When a near-interface Si dangling bond with three Si back-bonds at HfSiO4/Si(001) (0.6 Å into the Si from interface 1, the upper (001) face of Si against HfSiO4, total charge 0, reaction: among the atoms of Si• + HCl, a step that breaks Cl-H and forms Si-H) is calculated with HISS (remark: one path at one site in one model; a more direct path may be much lower; not checked against measurements), the saddle-point energy relative to the neutral dangling bond and HCl at infinite separation is 0.90 eV.